Computed values

compound, space group, functional, 6s orbital population per Tl atom (occupied states), Tl 6s-band center vs. VBM (occupied states) [eV], 6p orbital population per Tl atom (occupied states), Tl 6p-band center vs. VBM (occupied states) [eV], 3d orbital population per Ti atom (occupied states), Ti 3d-band center vs. VBM (occupied states) [eV]
TlTiSbO6, P312, DFT (r2SCAN), 0.8, -5.19, 0.7, -3.10, 1.9, -2.80